{"compound": "ScGaO3", "space_group": "Pnma", "method": "an estimate of the branch point (r2SCAN)", "remark": "by a rule for s and p bands", "height of the branch point above the valence-band top [eV]": 2.29}